formula	system	theory	H-H bond length within the adsorbate [Å]
H2 adsorbed on Al-terminated Al3Ti(110) precovered with 21.4 H per nm²	simulation cell of 1.4 nm² in the surface plane	rev-vdW-DF2	0.75